First-principles data

MgZn3Se4 (P-43m), Ru on Mg's site, an ordered alloy; r²SCAN; distance from the Ru atom to its nearest neighbour, Se (charge +2): 2.39 Å; displacement of the Ru atom from the lattice site (charge +2): 0.02 Å; distance from the Ru atom to its nearest neighbour, Se (charge +1): 2.41 Å; displacement of the Ru atom from the lattice site (charge +1): 0.12 Å; distance from the Ru atom to its nearest neighbour, Se (charge -1): 2.54 Å; displacement of the Ru atom from the lattice site (charge -1): 0.01 Å
orthorhombic Sb2Se3 (Pnma), Ru on Sb's site, on the 4c site with 5 Se neighbours at a mean 2.84 Å; HSE (remark: this charge state isn't settled); distance from the Ru atom to its nearest neighbour, Se (charge -1): 2.38 Å; displacement of the Ru atom from the lattice site (charge -1): 0.26 Å; distance from the Ru atom to its nearest neighbour, Se (charge -2): 2.44 Å; displacement of the Ru atom from the lattice site (charge -2): 0.38 Å